r²SCAN run on BaLiAgGeSe₄ (I4̄) finished: cell length a = 7.069 Å, unit-cell edge length c = 8.432 Å
r²SCAN run on SrCaHfGeO₆ (F4̄3m) (remark: doubtful) finished: direction-averaged hole mass mh (harmonic mean) = 1.184 m₀
WC run on ReCoP(010) (Pnma), 7.6 Å thin film (remark: doubtful: it includes the strain energy of another functional's geometry) finished: specific surface energy = 2.5 J/m^2
PBEsol run on FeSbAs (Pmn2₁) finished: mean atomic volume = 17 Å³ per atom
EAM (force field) run on AgCuAl₂ (P6̄m2) (remark: doubtful: it relaxed to a cell whose proportions differ from the given one's by over 8%) finished: G_VRH = 29.18 GPa, Hill Young's modulus EH = 80.00 GPa, second-order elastic constant C11 = 168.1 GPa, second-order elastic constant C12 = 99.47 GPa, second-order elastic constant C13 = 71.21 GPa, second-order elastic constant C33 = 128.3 GPa
PBEsol run on Au₃Mg₂ (P3̄m1), neutral gold-on-magnesium antisite (Au(Mg)), 30-atom cell, Mg-rich growth conditions finished: formation enthalpy = 1.5 eV
PW91 run on MoNi3 (Pmmn), (100) surface, 6.2 Å film finished: density of electronic states g(E) within roughly 0.2 eV on either side of the Fermi level = 0.964 states/eV per atom
PBEsol run on HgZn2SeTe2 (Cm), neutral Hg-on-Se antisite, under +4.5% of biaxial strain in the (10-10) plane (on the ordered crystal's own axes), 24-atom cell finished: average outward relaxation of the first-neighbor shell around the defect = 0.133 Å, largest atomic shift in the host crystal = 0.405 Å
r²SCAN run on SiC (silicon carbide) (Pmma), (100) facet, 4.5 Å thin film finished: vacuum work function = 5.1 eV [measured: SiC (phase not stated): work function 3.5 eV (effective Richardson value, thermionic emission)]
HSE06 run on AlN (Fm-3m), C substituting for N, 3.7% C finished: calculated widest DOS gap near the Fermi level EF = 5.079 eV, calculated E_LUMO − E_HOMO = 0.000 eV, total magnetic moment per cell = 1 μ_B, maximum local spin moment = 0.243 μ_B [measured: undoped AlN (adamantine, P63mc): band gap 6.2 eV (300 K)]
HSE06 run on ordered Hf₀.₅Ti₀.₅O₂ (P2/c) finished: calculated direct band gap = 4.752 eV
rev-vdW-DF2 run on chalcopyrite magnesium germanium phosphide(110), 6.1 Å thin film finished: calculated bandgap = 0.6 eV [measured: bulk MgGeP2 (sphalerite, F-43m): band gap 2.0 eV]